DFT results

Compound, Symmetry, System, Method, Remark, Formation energy [eV]
Hf6Zr2Mn, P-62m, "neutral Hf vacancy (14-fold site), 27-atom cell, from the pure elements", HSE06 hybrid DFT, doubtful: it includes the strain energy of another functional's geometry, 3.09